Computed values

compound & symmetry & method & remark & result & measured \\
\hline
LuHoS$_3$ & R3, no. 146 & r2SCAN+rVV10 & 4f levels left out & calculated least direct gap 3.01 eV & - \\
magnesium orthovanadate (Mg$_3$V$_2$O$_8$) & R-3m, no. 166 & r2SCAN & - & calculated least direct gap 3.74 eV & Mg3V2O8 (Cmce): optical gap 3.85 eV (fundamental absorption boundary, optical absorption) \\
KNa(NO3)2 & Cc & r2SCANh & - & calculated least direct gap 5.00 eV; density 2.28 g/cm³; energy above competing phases 12 meV/atom & - \\
Zr$_3$Ba$_3$O$_6$N$_2$ & C2/m, no. 12 & r2SCAN & - & calculated least direct gap 2.61 eV & - \\
Cs$_2$PoF$_6$ & P31c, no. 159 & HSE06 & - & calculated least direct gap 6.14 eV; density 4.75 g/cm³; energy above competing phases -11 meV/atom & - \\
RhTeI & C2/m & HSE06 & - & calculated least direct gap 1.31 eV & - \\
chalcopyrite zinc tin nitride & - & HSE06 & - & calculated least direct gap 1.17 eV & - \\
Ir$_2$P$_3$H$_9$ & R32, no. 155 & HSE06 & - & calculated least direct gap 2.48 eV & - \\
PdBa$_2$O$_2$Cl$_2$ & I4/mmm, no. 139 & HSE06 & - & calculated least direct gap 1.51 eV & - \\
YI$_2$O$_6$Cl & P-6m2, no. 187 & r2SCANh & - & calculated least direct gap 3.73 eV; density 2.45 g/cm³; energy above competing phases 162 meV/atom & - \\
BeK$_4$Sb$_2$ & R-3m, no. 166 & HSE06 & - & calculated least direct gap 1.63 eV & - \\
Co$_2$LiBS$_4$ & Pmn2$_1$, no. 31 & r2SCAN & - & calculated least direct gap 1.38 eV & - \\
Hg2OI & C2/c & PBE & - & calculated least direct gap 1.02 eV & - \\
potassium lanthanum sulfide (KLaS$_2$) & R-3m, no. 166 & HSEsol & - & calculated least direct gap 3.68 eV; density 3.55 g/cm³; energy above competing phases -102 meV/atom & - \\
YLiCs$_2$Sb$_2$ & P-4m2, no. 115 & HSE06 & - & calculated least direct gap 2.20 eV & - \\
BiLaRa$_2$O$_6$ & R3, no. 146 & HSE06 & - & calculated least direct gap 3.53 eV & - \\